Computed values

PET-MAD-S 1.6 (machine-learned potential) gives ScGaAlN3 in I4mm, No. 107 a cell volume per atom of 10 Å³ per atom.
SevenNet-l3i5+D3(BJ) (machine-learned potential) predicts that LuOBiS2 in P4/nmm, No. 129 has a cell volume per atom of 21 Å³ per atom.